[r²SCAN+rVV10] iron (110) [Im-3m] on an AlGaAs2 (112) [P-4m2] [zincblende (110)] substrate, coincidence cell 2: smallest cross-interface atomic separation = 2.41 Å, interface dipole = 0.599 eV
[r²SCAN+rVV10] Fd-3m ScNi2(110) on Fm-3m AgCl(110): smallest cross-interface atomic separation = 2.47 Å, interface dipole = -1.17 eV
[r²SCAN+rVV10] iridium oxide (100) [P42/mnm] on a gallium oxide (10-11) [R-3c] substrate: smallest cross-interface atomic separation = 1.84 Å, interface dipole = -0.126 eV
[r²SCAN+rVV10] nickel monosilicide (001) [Pnma] on a zirconium silicate (110) [I41/amd] substrate: smallest cross-interface atomic separation = 1.76 Å, interface dipole = 0.392 eV
[r²SCAN+rVV10] Pm-3m YAg(110) on Pnma LaYO3(001): smallest cross-interface atomic separation = 2.15 Å
[r²SCAN+rVV10] aluminum (110) [Fm-3m] on an iridium triphosphide (110) [Im-3] substrate, coincidence cell 2: smallest cross-interface atomic separation = 2.30 Å, interface dipole = 0.0549 eV
[r²SCAN+rVV10] copper(II) sulfide (0001) [P63/mmc] on a strontium titanate (100) [Pm-3m] substrate: smallest cross-interface atomic separation = 2.07 Å, interface dipole = -0.171 eV
[r²SCAN+rVV10] iron carbide (010) [Pnma] on a BaMg2P2 (0001) [P-3m1] substrate, coincidence cell 2: smallest cross-interface atomic separation = 2.32 Å, interface dipole = 1.47 eV
[r²SCAN+rVV10] dititanium oxide (01-11) [P-3m1] on an AlGaN2 (010) [Pmc21] [wurtzite (10-10)] substrate: smallest cross-interface atomic separation = 1.99 Å, interface dipole = -0.494 eV
[r²SCAN+rVV10] aluminum diboride (10-12) [P6/mmm] on a silver gallium sulfide (101) [I-42d] substrate: smallest cross-interface atomic separation = 2.32 Å, interface dipole = -0.505 eV
[r²SCAN+rVV10] Imm2 Cu2GeTe3(010) on P42/m La2Pd2O5(100): smallest cross-interface atomic separation = 1.93 Å, interface dipole = 0.951 eV
[r²SCAN+rVV10] CZTSe (100) [I-4] on a carbon (100) [Fd-3m] substrate: smallest cross-interface atomic separation = 1.97 Å
[r²SCAN+rVV10] Y5Si3 (10-10) [P63/mcm] on a HgCdO2 (100) [C2/m] substrate: smallest cross-interface atomic separation = 2.06 Å, interface dipole = -1.21 eV
[r²SCAN+rVV10] titanium aluminide (001) [P4/mmm] on a Bi2OS2 (001) [P4/nmm] substrate: smallest cross-interface atomic separation = 2.51 Å, interface dipole = 0.935 eV
[r²SCAN+rVV10] Fm-3m Ag(111) on Fm-3m Rb2PtCl6(111), fit 3: smallest cross-interface atomic separation = 2.64 Å, interface dipole = -0.718 eV
[r²SCAN+rVV10] yttrium monosilicide (010) [Cmcm] on a strontium zirconate (110) [Pm-3m] substrate: smallest cross-interface atomic separation = 2.17 Å, interface dipole = -0.291 eV
[r²SCAN+rVV10] Ta2Se3 (10-1) [P21/m] on a barium metaplumbate (121) [Imma] substrate: smallest cross-interface atomic separation = 1.76 Å, interface dipole = -0.698 eV
[r²SCAN+rVV10] Ima2 Ca2Ga2O5(010) on P3221 SiO2(10-10): smallest cross-interface atomic separation = 1.61 Å
[r²SCAN+rVV10] InGaSb2 (100) [P-4m2] [zincblende (110)] on a carbon (110) [Fd-3m] substrate: smallest cross-interface atomic separation = 1.99 Å
[r²SCAN+rVV10] Fm-3m Au(111) on Pnnm FeAs2(010): smallest cross-interface atomic separation = 2.46 Å, interface dipole = 0.222 eV
[r²SCAN+rVV10] niobium phosphide (101) [I41md] on a zinc indium selenide (100) [I-4] substrate: smallest cross-interface atomic separation = 2.55 Å, interface dipole = -1.12 eV
[r²SCAN+rVV10] arsenic (0001) [R-3m] on a cadmium telluride (110) [F-43m] substrate: smallest cross-interface atomic separation = 3.34 Å, interface dipole = -0.0414 eV
[r²SCAN+rVV10] copper monotelluride (001) [Pmmn] on a copper indium telluride (001) [I-42d] substrate: smallest cross-interface atomic separation = 3.62 Å, interface dipole = -0.208 eV
[r²SCAN+rVV10] Pm-3m NdZn(111) on Fm-3m K2O(111): smallest cross-interface atomic separation = 2.14 Å, interface dipole = 2.06 eV
[r²SCAN+rVV10] ScRh3 (100) [Pm-3m] on an iron diarsenide (101) [Pnnm] substrate, coincidence cell 2: smallest cross-interface atomic separation = 2.28 Å, interface dipole = 0.346 eV
[r²SCAN+rVV10] bismuth phosphate (10-10) [P3121] on a zirconium germanate (112) [I41/a] substrate: smallest cross-interface atomic separation = 2.11 Å
[r²SCAN+rVV10] MgAu (111) [Pm-3m] on a barium aluminate (0001) [P6322] substrate: smallest cross-interface atomic separation = 2.03 Å, interface dipole = 1.45 eV
[r²SCAN+rVV10] hafnium monosilicide (210) [Pnma] on a 4H silicon carbide (11-20) substrate: smallest cross-interface atomic separation = 1.96 Å, interface dipole = -0.314 eV
[r²SCAN+rVV10] Pnma ZrPtGe(100) on I-42m Ag2ZnSnS4(110), fit 2: smallest cross-interface atomic separation = 2.44 Å, interface dipole = -1.56 eV
[r²SCAN+rVV10] carbon (0001) [P63/mmc] on a rubidium hexachloroplumbate (111) [Fm-3m] substrate: smallest cross-interface atomic separation = 3.34 Å, interface dipole = -1.71 eV
[r²SCAN+rVV10] calcium magnesium nitride (10-11) [P-3m1] on a silicon (111) [Fd-3m] substrate, coincidence cell 2: smallest cross-interface atomic separation = 1.76 Å
[r²SCAN+rVV10] sodium phosphide (10-10) [P63/mmc] on a silicon (111) [Fd-3m] substrate: smallest cross-interface atomic separation = 2.27 Å